Ge2SnSiO8 (P-1); MS2 (remark: doubtful: it includes the strain energy of another functional's geometry); GeSiO₄–GeSnO₄ mixing energy (P21/c endmembers as reference): 37.27 meV per atom